When a knocked-on carbon atom in SiC (silicon carbide) [P63mc] (polytype 4H, site: one of the inequivalent positions, coordination: 4 Si, cell: 192 atoms at 0 K, recoil: ≈3° off a bond axis and away from that neighbor, angle to closest bond direction: 68°, angle to c: 112°, impact parameter: 1.6 Å to Si lying 3.2 Å ahead, recoil energy: 22.6 eV, one run) is calculated with r²SCAN molecular dynamics, the number of carbon vacancies remaining is 1, the number of silicon vacancies remaining is 0.00, the number of displaced atoms remaining (interstitial, off-site or antisite) is 2, the N_repl (same-species replacements) is 0.00 and the final PKA displacement is 5.9 Å.